Computed values

Calculations on orthorhombic La2YSbP (Pmc21) with revTPSS yield a calculated Eg of 0.00 eV.

Calculations on neutral tin on the lead site in orthorhombic PbSnTe2 (Pmma) (calculated in a cell of 32 atoms) with AM05 yield an electronic density of states near the Fermi level (within about 0.4 eV) of 0.174 states/eV per atom.

Calculations on a substitutional phosphorus impurity at the selenium site (next to 2 Ta and 1 W) in triclinic TaWS3Se (P1) (1 of 4 replaced) with HSE06+D3(BJ) (remark: doubtful: it includes the strain energy of another functional's geometry) yield a ΔE_sub of 1.75 eV.

With PBEsol+D3(BJ), we obtain for the (100) surface of Cd2SeTe (P4/nmm) (8.3 Å film) an ionisation energy of 4.83 eV.

With PBEsol, we obtain for a (110)-oriented orthorhombic Ba3LaO4 surface (Pmn21) (11.5 Å thick film) a vacuum work function of 2.13 eV.

With HSE06, we obtain for Ge substituting for Si in VSi2 (I4/mmm) (1 in 18) a ΔE_sub of 0.63 eV.

Calculations on trigonal CsRbMgCrH6 (P3m1) with LDA+SOC (remark: doubtful: it includes the strain energy of another functional's geometry) yield a formation energy referenced to the P-3m1 phases of Cs2MgCrH6 and Rb2MgCrH6 of 1.985 meV atom⁻¹.

With rev-vdW-DF2, we obtain for a (100)-oriented orthorhombic TaPd2 surface (Immm) (4.3 Å thick film) (remark: doubtful: it includes the strain energy of another functional's geometry) a surface energy σ of 2.53 J/m2.

With r2SCAN, we obtain for Co3Si4 (C2/m) an electronic density of states near the Fermi level (within about 0.4 eV) of 0.703 states/eV per atom.

Calculations on a (11-20)-oriented rhombohedral Al5P2As2Sb surface (R3m) (6.0 Å thick film) with HSE12 yield a calculated Eg of 0.86 eV.

With PBEsol, we obtain for a (11-20)-oriented hexagonal Mn4ZnGaC2 surface (P-6m2) (5.7 Å thick film) an electronic density of states near the Fermi level (within about 0.2 eV) of 0.546 states/eV per atom, a DOS spin polarization near EF of -6.58 % and a maximum atom-resolved spin moment of 2.379 Bohr magnetons.

Calculations on monoclinic VMoS2Te2 (Cm) with vdW-DF-cx yield a magnetization M of 0.12 Bohr magnetons per atom.